First-principles data

compound; space group; system; theory; remark; result
AuBiIn4Ni6; P-6m2; Sn_In center (site 2 of 3), 1 of 12 replaced; r2SCAN+SOC; -; N(E) within ~0.4 eV of EF 0.517 states/eV per atom
C5Hf3NbV; -; slab cut parallel to the (010) plane, film thickness ~9 Å, plane indexed on the ordered lattice, Ta replacing the outermost Nb atoms; PBEsol; -; "⟨dNN⟩ 2.165 Å; thickness between the outermost atoms 6.891 Å; first-neighbor distance from a substitutional site to the film's host atoms 2.073 Å"
CGe3Si4; I-42m; (100) face, 13.1 Å thick layer; SG4; -; IP 4.7 eV
Ga6SSeTe4; Cm; -; MACE-MPA-0+D3(BJ) (machine-learned potential); -; mean atomic volume 27 Å³ per atom
N4SiSnZn2; Pmn2_1; -; r2SCAN+D3(BJ)-ATM; -; average electron effective mass 0.22 m_0
Ca3Se4Sr; Imma; -; PBEsol; -; formation energy -2.0 eV/atom
Al3As5B2; I-4m2; (100) face, 5.6 Å thick layer; LDA; doubtful: it includes the strain energy of another functional's geometry; surface energy 1.0 J/m2
Cu2STe; I-42d; (110) face, 3.9 Å thick layer; LDA; -; N(E) within ~0.2 eV of EF 0.902 states/eV per atom
BiSe2; C2/m; sheet, 3 layers; r2SCAN+D3(BJ); -; IP 5.0 eV
Al7As2InP6; Cm; neutral As_Al center (site 4 of 7), pure-element reservoirs, 32-atom supercell; r²SCAN; -; ΔEf 3.0 eV
Au2K3NaSb2; Pm; Cd_Au center, 1 of 8 replaced; PBEsol; doubtful; ΔE_sub 0.7 eV
LuO2; C2/m; -; HSE06; -; mean atomic volume 12 Å³ per atom
CdS (cadmium monosulfide); R3m; P_S center (site 3 of 3), 1 of 12 replaced; r²SCAN; doubtful: the moment doesn't fit the electron count, so bands are partly filled on this k-mesh; "total spin magnetic moment of the cell 0.828 μB; highest spin magnetic moment among all atomic sites 0.310 μB"
Ag2GeS2Se; Cmc2_1; (100) face, 11.8 Å thick layer; HSE12s; -; IP 6.2 eV
RuSn4Zn; I4/mcm; -; MS-B86bl; doubtful; N(E) within ~0.4 eV of EF 0.299 states/eV per atom
Au4In2SbSn; I4/mmm; Pb_Sn center, 1 of 4 replaced; SOGGA; doubtful: it includes the strain energy of another functional's geometry; ΔE_sub 0.5 eV
Fe4NiPt5; P4/mmm; -; BLYP; -; "N(E) within ~0.4 eV of EF 0.949 states/eV per atom; spin polarization near the Fermi level -39.67 %; highest spin magnetic moment among all atomic sites 2.927 μB"
Pd2NiAu3Sn6; C2/m; (110) surface, 4.0 Å film; r²SCAN; -; N(E) within ~0.2 eV of EF 0.454 states/eV per atom
GaMnSi; I4/mmm; (001) face, 9.2 Å thick layer; r²SCAN; -; surface energy 1.1 J/m2
Ag2CuS4Si; I-4; In_Si center, 1 of 4 replaced; PBEsol; -; N(E) within ~0.4 eV of EF 0.563 states/eV per atom
AlCu2Ta; P4mm; (110) face, 4.0 Å thick layer; WC; -; work function φ 4.2 eV
F12Na2OsRu; C2; -; SevenNet-0 (machine-learned potential); -; formation energy -2.0 eV/atom
O2SbSc2; I4/mmm; Bi_Sb center, 1 of 5 replaced; LDA; doubtful: it includes the strain energy of another functional's geometry; ΔE_sub 0.1 eV
FLa2NSe; C2/m; (110) face, 3.8 Å thick layer; HSE06; doubtful: the cells may differ in a second way, such as a distortion that only some of them made, so their differences needn't come from the stated change; IP 4.1 eV